Compound; Symmetry; Case; Functional; Remark; Result
CH₃OH* → CH₃O* + H* on Mo(321) already carrying 3.0 × 10¹⁴ (CH₃)₃CN/cm²; -; surface cell area 1.67 nm²; RPBE//rev-vdW-DF2; "the layer has a lower arrangement that the search missed; the search may have missed a lower arrangement of the layer; any barrier to entering the layer is left out"; apparent activation barrier, referenced to the gas-phase reactant 0.44 eV
bare Ir(111); -; band of the antisymmetric Ir-O stretch of O bonded to three Ir (2 modes per cell) at the reacting site after the step RuO4 → RuO3* + O*, 1.0 nm² cell; r²SCAN+rVV10; the product may have lower forms; "mean length of the bonds involved in the stretch 2.043 Å; longitudinal Cartesian force constant between the bonded atoms 8.1 eV/Å²"
amorphous InGaZnO4 with 6.9 OH per nm²; -; reaction OH* + aniline → NHPh* + H2O (surface group's replacement), 1.16 nm² cell; r²SCAN+rVV10; "not checked against measurements; one patch of a glass that a learned potential made"; "binding energy of the reactant to the surface (negative if bound) -1.32 eV; reaction energy from separated reactants to separated products at the most favorable site found -0.33 eV; ΔE (separated reactants → adsorbed products, before desorption) -0.90 eV"
uncoated ZrN(100) substrate; -; ordered monolayer of the carboxylic acid C9H18O2 (R-COOH → RCOO* + ½ H2, R = octyl), molecular coverage 4.77 nm⁻², 1 per periodic cell; BEEF-vdW on rev-vdW-DF2 geometries; not checked against measurements; "per-molecule reaction energy ΔE_r (from the uncoated surface and gaseous reactant, ΔE_r < 0 favorable) -3.26 eV; WF of the uncoated surface 2.71 eV"
zirconium(IV) silicate; #141; zirconium vacancy (VZr), charge -1, spin 1/2, about C1 symmetry, nucleus: O with 1 Si at 1.63 Å and 2 Zr at 2.13 to 2.34 Å, 2.76 Å from the atom with the most spin; PBEsol on HSE06 geometries; "this charge is never the stable one; the state is in doubt; the sign means little, as η is near 1"; ¹⁷O NQCC 2.48 MHz
CaNiIn₄; #63; -; RPBE; not checked against measurements; "A_FS (sum of spin-up and spin-down) 18.6 Å⁻²; Fermi velocity averaged over the Fermi surface 7.78 ×10⁵ m/s; g(E_F), electronic density of states per atom at the Fermi level 0.393 states/(eV atom)"
amorphous indium zinc oxide with an atomic In:Zn ratio of 1:5; -; "In atom (bonded to 5 O; to 6 O without the defect; 2.35 Å from the defect) at an O vacancy (charge +2; the missing O was bonded to 3 In and 1 Zn; nearest metals In at 2.3 Å, In at 2.4 Å, In at 2.7 Å, Zn at 2.8 Å and Zn at 3.2 Å)"; HSE06 on r²SCAN geometries; "such values missed their lab check, which had only other elements; a learned potential made the glass"; ¹¹⁵In NQCC (C_Q) -251 MHz
TiN(001)/m-HfO₂(010)/TiN(001) stack; -; "Mg on Hf's site (3.2 Å into the monoclinic HfO2(010) from the electrode's outer plane; nearest its centre are Mg at 0.0 Å, O at 1.9 Å and O at 2.0 Å) in a stack"; PBEsol on r²SCAN geometries; "atoms' shifts narrowly missed their lab check; one small model of the interface; the stack has a lower, rebuilt form"; "change in initial-state Hf 4f binding energy caused by the defect at one atom 3.5 Å from its centre -0.26 eV; change in initial-state Hf 4f binding energy caused by the defect at one atom 3.7 Å from its centre -0.22 eV; change in initial-state Ti 2p binding energy caused by the defect at one atom 3.7 Å from its centre -0.02 eV; change in initial-state O 1s binding energy caused by the defect at one atom 3.7 Å from its centre -0.14 eV"
In₂O₃ with an amorphous structure; -; "O atom (bonded to 4 In; 2.82 Å from the defect) at interstitial H (charge -1; as a hydroxyl; nearest metals In at 2.5 Å, In at 2.7 Å, In at 2.8 Å, In at 2.9 Å and In at 2.9 Å)"; DFT-r2SCAN; "not checked against measurements; a learned potential made the glass; it may ionize in a larger cell; metals trap two of the electrons, and in HSE06 such forms are almost never as stable as charge +1; includes a lasting rearrangement of the glass; without the cell's charged background, about 0.2 eV higher per unit of positive charge; with the core hole its sign may differ"; "initial-state oxygen 1s core-electron binding energy minus its mean value in the film without defects 0.10 eV; change in the atom's initial-state O 1s binding energy on introducing the defect -0.13 eV"
amorphous SiOₓ with x = 1.5 (modelled as Si44O66); -; one He atom, at one cell's bottleneck, in a ring of 10 Si and 9 O atoms, centred 2.55 Å from the nearest atom of the undisturbed glass, closest contact He to O 2.58 Å; r²SCAN+rVV10; "not checked against measurements; the glass is a bond-switching model"; "activation energy for permeation, from the gas phase to the top of the easiest path through the glass 0.04 eV; bottleneck energy of the easiest diffusion path through the glass, relative to the most stable site 0.08 eV; permeation-barrier zero-point correction ΔE_ZPE 0.03 eV"
Si adatom defect on a suspended 1T-SnS₂ monolayer; -; -; r²SCAN+rVV10; a further charge may be stable; stable charge state at midgap Fermi level 1 e
decomposition of AlH(CH₃)₂* to Al(CH₃)₂* + H* over Al/Sc-terminated Al₃Sc(111) in the presence of preadsorbed atomic bromine (8.6 atoms/nm²); -; surface cell area 1.16 nm²; r²SCAN+rVV10//rev-vdW-DF2; "the same calculation in rev-vdW-DF2 missed its lab check on clean surfaces' barriers; the saddle has no imaginary mode on a rigid slab; it binds differently on the clean surface"; transition-state destabilisation relative to the clean surface, both energies referenced to the gas (positive = less stable) 0.88 eV
amorphous indium gallium oxide with an atomic In:Ga ratio of 1:2; -; O atom (neighbours Ga at 1.82 Å (which has 5 O), Ga at 1.97 Å (5 O), In at 2.09 Å (5 O)), no defects, quench #5, broadening = 1 eV, energy calibrated to expt. ZnO peak; r²SCAN with a full core hole; "such values missed their lab check; a learned potential made the glass"; "oxygen K-edge XAS onset (0.25 Mb cross-section threshold) 531.75 eV; centre of gravity of the oxygen K-edge X-ray absorption spectrum over 528–548 eV 539.12 eV; energy of the 1st of 2 peaks in the oxygen K-edge X-ray absorption spectrum 536.1 eV; hν at the 2nd of 2 O K-edge absorption maxima 538.8 eV"
RuCp2 + clean TaC(100) adsorption system; -; adsorbed as the whole molecule, 0.78 per square nanometre; vdW-DF2; "the same calculation in r2SCAN+rVV10 missed its lab check; partly dissociated, with a bond stretched by over 18%"; energy of adsorption, negative when adsorption is favorable -0.55 eV
gas-phase dissociative ionization e⁻ + MoOCl(OiPr) → MoOCl⁺ + OiPr + 2 e⁻; -; -; CCSD(T)//ωB97X-D3(BJ); "not checked against measurements; some of this molecule's thresholds have a large triples correction"; E_th (thermochemical, 0 K) 12.64 eV
F_O defect in a-In-Zn-O (In/Zn = 1/1); -; O site originally coordinated by two Zn (1.86, 1.88 Å) and one In (2.07 Å), Fermi level at the CBM, referenced to ½F₂ and ½O₂; HISS; "a learned potential made the glass; not checked against measurements; one site in one model"; ΔE_f (charge +1) -0.40 eV
amorphous InGaZnO_x (In/Ga/Zn molar ratio 1/1/4); -; "Zn atom (bonded to 4 O; 3.74 Å from the defect) at an O vacancy (charge 0; the missing O was bonded to 4 Zn; nearest metals Zn at 1.6 Å, Zn at 1.7 Å, Zn at 1.8 Å, Zn at 1.8 Å and Ga at 3.5 Å)"; DFT-r2SCAN; "such values missed their lab check; a learned potential made the glass"; "⁶⁷Zn quadrupole coupling C_Q (eQV_zz/h) -16.3 MHz; quadrupolar asymmetry 0.88"
amorphous In-Ga-Zn oxide (In:Ga:Zn = 1:1:2); -; "O atom (bonded to 1 Ga and 2 Zn; 3.30 Å from the defect) at interstitial H (charge -1; as H on metal; nearest metals Ga at 1.7 Å, Zn at 2.2 Å, In at 2.2 Å, Zn at 2.8 Å and In at 3.1 Å)"; DFT-r2SCAN; "such values missed their lab check; a learned potential made the glass; usually not the lowest form at this charge"; "¹⁷O QCC (C_Q) 4.37 MHz; quadrupolar asymmetry 0.44"
rhodium monosilicide; #62; tungsten diffusion via vacancies, Rh-site species + V_Rh pair, cell setting with b < a < c; RPBE on r²SCAN geometries; "not checked against measurements; an upper bound; activation energies built on it missed their lab check"; "migration energy along [010] 2.52 eV; upper bound on the migration barrier within the (001) plane 2.68 eV; upper bound on the 3D migration barrier 3.29 eV; maximum saddle-point energy of the dopant-moving jumps, with the lowest dopant–vacancy pair as zero 2.25 eV"
bare tetragonal SrTiO3(001), SrO-ended; -; ordered monolayer of the thiol C6H6S (R-SH → RS* + H*, R = phenyl, H* on a surface anion); BEEF-vdW on rev-vdW-DF2 geometries; "this kind of calculation missed its lab check; at one density or more, protons moved, so the layer isn't quite the equation's product"; grafting density σ with minimum energy per molecule (σ = 2.2, 3.3 or 4.95) 2.20 molecules/nm²
a single Hf adatom at an A step (with a square microfacet) of Au(111); -; -; DFT-PBEsol; "the same calculation in r2SCAN+rVV10 missed its lab check on barriers; the adatom is metastable, as it's lower once it enters or rearranges the surface; it may sink or react before it hops"; "ledge diffusion barrier, hopping at the foot of the step 0.632 eV; step-descent barrier by hopping, from the upper step edge 0.963 eV; exchange barrier for interlayer transport down the step, measured from the upper-edge site 0.163 eV"
Ga₇AlAs₈; #216; rhenium on the gallium site (ReGa), chemically ordered alloy, 4a site, 4 As neighbors, mean bond length 2.46 Å; r²SCAN with HSE06 band edges; "spin-orbit coupling matters here, and is left out; less sure for a partly filled d or f shell"; "transition level ε(+1/0) measured from the VBM 0.33 eV; transition level ε(+1/0) measured down from the CBM 1.16 eV"
In-substituted GaN in the layered hexagonal phase, kept flat, with In at 16.7% cation-site occupancy; -; ε_xx = ε_yy = 0% referred to the wurtzite phase's (0001) plane, one SQS realization, Ga₄₀In₈N₄₈; DFT (LDA); not checked against measurements; energy above the wurtzite film 554.5 meV per formula unit
α-cristobalite SiO₂(101) slab with single (Q3) silanols at a coverage of 4.9 nm⁻²; -; "Co atom (in CoHS; bonded to S, and to 2 O of the surface) of the adsorbed product of the step O-Co(C5H5)* + H2S → O-Co(SH)* + CpH (earlier: CoCp2 binds at O-H and loses Cp as CpH), areal coverage of 0.61 per square nanometer"; r²SCAN+rVV10; the product may have lower forms; "Co-S bond distance 2.19 Å; shortest Co–O bond length to the surface 1.83 Å; Co-O bond length to surface (max) 2.08 Å; z coordinate relative to the highest non-hydrogen atom of the slab without adsorbate 0.5 Å"
amorphous InGaZnO_x (In/Ga/Zn molar ratio 4/1/1); -; "In atom (bonded to 6 O; 3.52 Å from the defect) at interstitial H (charge +1; as a hydroxyl; nearest metals Zn at 2.4 Å, Zn at 2.5 Å, In at 2.6 Å, Ga at 2.6 Å and Ga at 2.8 Å)"; LAK on r²SCAN geometries; "such values missed their lab check, which had only other elements; a learned potential made the glass"; ¹¹⁵In NQCC (C_Q) -101 MHz
diffusion of the pair of substitutional Ni and a vacancy on Si sites along the (114)[1-10] symmetric tilt grain boundary in C11b MoSi2; -; -; DFT-r2SCAN; "not checked against measurements; may be too low, as the bulk's cell is small"; ΔE_seg (reference: same defect in bulk MoSi₂, negative = segregation favored) -5.40 eV
zircon-type hafnium(IV) silicate; -; phosphorus–yttrium defect pair (PSi–YHf), charge +1, spin 1/2, about Cs symmetry, nucleus: Y with 8 O at 2.19 to 2.48 Å, part of the defect, 2.48 Å from the atom with the most spin; PBEsol on HSE06 geometries; the isotropic part lacks core polarization; "A_iso(⁸⁹Y) 1.67 MHz; ⁸⁹Y uniaxial hyperfine constant (A∥ − a_iso)/2 0.03 MHz"
ScAl₇N₈; No. 8; Bi atom occupying an Al lattice site, chemically ordered alloy, 2a site, 4 N neighbors, mean bond length 1.91 Å; DFT-HSE06; -; "r_min(Bi–N), charge state q = +2 2.06 Å; displacement of Bi from the lattice site in charge state +2 0.03 Å; r_min(Bi–N), charge state q = +1 2.14 Å; displacement of Bi from the lattice site in charge state +1 0.05 Å; r_min(Bi–N), charge state q = 0 2.19 Å; displacement of Bi from the lattice site in charge state 0 0.04 Å"
amorphous indium gallium oxide with an atomic In:Ga ratio of 2:1; -; O atom (neighbours In at 2.08 Å (which has 5 O), In at 2.18 Å (6 O), In at 2.18 Å (6 O), In at 2.25 Å (6 O)), no defects, quench #4, broadening = 1 eV, energy calibrated to expt. ZnO peak; LAK with a full core hole on r²SCAN geometries; "not checked against measurements; a learned potential made the glass"; "O K-edge absorption cross section at the 1st of 2 peaks 1.10 Mb; O K-edge XAS peak cross-section (peak 2 of 2) 0.94 Mb"
amorphous InGaZnO_x (In/Ga/Zn molar ratio 2/3/1); -; Ga atom (bonded to 4 O at 1.80 to 1.93 Å), no defects, quench #6; HSE06 on r²SCAN geometries; "such values missed their lab check; a learned potential made the glass"; gallium-71 quadrupolar coupling C_Q 29.9 MHz
hafnium zirconate; #7; iron on the hafnium site (FeHf), polar orthorhombic phase, Hf and Zr in alternate (001) planes, charge +1, spin 5/2, about C1 symmetry, nucleus: O with 1 Fe at 2.07 Å, 1 Hf at 2.09 Å and 2 Zr at 2.11 to 2.25 Å, 2.07 Å from the atom with the most spin; DD-PBE0 on HSE06 geometries; a lower, rearranged state exists; "¹⁷O isotropic hyperfine coupling constant -11.6 MHz; ¹⁷O anisotropic HFCC A_aniso (A∥ = A_iso + 2A_aniso) -4.45 MHz; ¹⁷O NQCC -1.34 MHz; integrated spin magnetization in the atom's Voronoi volume 0.132 electrons"
monoclinic ZrO2; P21/c; C on O's site next to Ga on Zr's site, charge +2, spin 1/2, on the O site with 3 Zr at a mean 2.09 Å, about C1 symmetry, nucleus: Ga with 1 C at 1.90 Å and 4 O at 1.93 to 2.04 Å, part of the defect, 1.9 Å from the atom with the most spin; PBEsol on HSE06 geometries; the isotropic part lacks core polarization; "⁶⁹Ga isotropic hyperfine coupling 341 MHz; b(⁶⁹Ga) (axial hf term, A∥ = a + 2b) 13.1 MHz"